First-principles data

ZnAsSe2S [P-1] by LDA → conduction-band effective mass 0.15 m0
CsRb3AuBr3 [#38] by r2SCAN → conduction-band effective mass 0.63 m0
Ag2InBSe4 [I-4] by LDA → conduction-band effective mass 0.07 m0
NaLi2BN2 [#139] by r2SCAN → conduction-band effective mass 0.51 m0
Sc3InAlN5 [I4mm] by mTASK → conduction-band effective mass 0.34 m0
ScZnPO [P4/nmm] by LAK → conduction-band effective mass 1.27 m0
Sn2Mg2S3Se [#25] by r2SCAN → conduction-band effective mass 0.48 m0
Pb4Br4ICl3 [#8] by r2SCAN+rVV10 → conduction-band effective mass 0.65 m0